First-principles data

We ran DD-RSH-CAM on SnCs₄F₃ [I-43m] and found that its calculated band gap by DD-RSH-CAM is 3.68 eV.

When Ge7Se12Cl4 [P-4] is calculated with DD-RSH-CAM, the calculated band gap by DD-RSH-CAM is 3.12 eV.

We ran DD-RSH-CAM on Pb₂Cs₂O₃ [P-1] and found that its calculated band gap by DD-RSH-CAM is 4.56 eV.

We ran DD-RSH-CAM on B2Se3 [Cc] and found that its calculated band gap by DD-RSH-CAM is 2.10 eV.

We ran DD-RSH-CAM on palmierite-type Nb₂Ba₃O₈ [R-3m] and found that its calculated band gap by DD-RSH-CAM is 7.69 eV.

We ran DD-RSH-CAM on InZn₅Cd₄MgLiS₁₂ [P2/m] (against: water) and found that its calculated band gap by DD-RSH-CAM is 3.37 eV.

We ran DD-RSH-CAM on Mg₉(CN₂)₇(OH)₂F₂ [P-3m1] and found that its calculated band gap by DD-RSH-CAM is 3.16 eV.

We ran DD-RSH-CAM on AlBaGeN₃ [Pmc2₁] and found that its calculated band gap by DD-RSH-CAM is 3.89 eV.